an O vacancy with 2 La in place of 2 Hf beside it near the interface of orthorhombic HfO2(100) on amorphous SiO2 (0.3 Å from interface 1, on the orthorhombic HfO2 side) was studied in DFT-HSE06 (remark: one site in one model; a metastable level; this method missed its lab check), where its Et − EV (+1/0, o-HfO2) equals 1.14 eV, its Et − EV (0/-1, o-HfO2) equals 4.91 eV and its Et − EV (-1/-2, o-HfO2) equals 4.71 eV.